{"compound": "I-elimination step cyclo[CH(SiI)CHCHCHCH]* → cyclo[CH(Si)CHCHCHCH]* + I* on a CoSi2(110) slab with Co/Si termination", "method": "rev-vdW-DF2", "I–Si distance in the transition state, breaking bond [Å]": 2.94, "magnitude of the TS imaginary frequency with the slab atoms held fixed [cm-1]": 39, "Bader charge on the adsorbate in the transition state (net) [e]": -0.18, "ZPVE correction to the forward barrier height [eV]": -0.03}